Simulation summary

r2SCAN run on 4H-SiC, at 5 GPa finished: lattice constant a = 3.055 Å, lattice constant c = 10.00 Å, density = 3.293 g/cm³, mean distance to the nearest neighbour = 1.871 Å, shortest distance from Si to its first shell of neighbours = 1.870 Å, longest distance from Si to its first shell of neighbours = 1.881 Å; vs lab value: SiC (4H, P63mc) at ambient pressure: a = 3.073, c = 10.05 Å, density = 3.21 g/cm³